Calculations on the complex formed by a substitutional Al impurity at the Hf site and a substitutional Al impurity at the Hf site in ordered Hf0.5Zr0.5O2 (No. 7) (polar orthorhombic phase, Hf and Zr in alternate (001) planes, charge -1, spin 1/2, about C1 symmetry, nucleus: Al with 5 O at 1.86 to 2.21 Å, part of the defect, 2.75 Å from the atom with the most spin) with DD-PBE0 on HSE06 geometries (remark: this charge is never the stable one) yield a quadrupole coupling eQVzz/h of ²⁷Al of 6.76 MHz and a net spin on the atom (in its Voronoi cell) of -0.001 electrons.